Calculated properties

When palladium pyrophosphate [C2/c] is calculated with QSGW, the theoretical band gap is 5.01 eV.
When Tm4Ni2C5 [Pmm2] is calculated with r2SCAN meta-GGA (remark: 4f levels left out), the theoretical band gap is 0.00 eV.
When HfSe5 [Cmcm] is calculated with HSE06 hybrid DFT, the theoretical band gap is 0.00 eV.
We ran r2SCAN meta-GGA on Co2Ni5 [C2/c] and found that its theoretical band gap is 0.00 eV.
When PN5S3F2 [R3m] is calculated with HSE06 hybrid DFT, the theoretical band gap is 3.63 eV.
When wurtzite-derived Mg2SbN3 (start: r²SCAN) is calculated with GW (G0W0 from r²SCAN), the theoretical band gap is 3.08 eV.
We ran r2SCAN meta-GGA on RbNaCdO2 [C2/m] and found that its theoretical band gap is 1.66 eV.
We ran HSE06 hybrid DFT on Cs2PdH6 [Fm-3m] and found that its theoretical band gap is 4.39 eV.
When gibbsite aluminium hydroxide [P21/c] is calculated with HSE06 hybrid DFT, the theoretical band gap is 7.20 eV.
We ran r²SCAN+rVV10 on V3Te2 [I4/mmm] and found that its theoretical band gap is 0.00 eV.
We ran HSE06 hybrid DFT on strontium orthoarsenate [R-3m] and found that its theoretical band gap is 6.17 eV.
In the lab, AlPO4 (phase not stated) shows an optical gap of 8.1 eV. We ran HSE06 hybrid DFT on aluminium phosphate [P21] and found that its theoretical band gap is 7.43 eV.
We ran HSE06 hybrid DFT on KPF6 [R-3] and found that its theoretical band gap is 10.07 eV.
We ran HSE06 hybrid DFT on Li2PdCl4 [Cmce] and found that its theoretical band gap is 2.65 eV.
When Heusler ScCu2In is calculated with r²SCAN+rVV10, the theoretical band gap is 0.00 eV.
We ran HSE06 hybrid DFT on Al2SnO5 [Pnnm] and found that its theoretical band gap is 4.43 eV.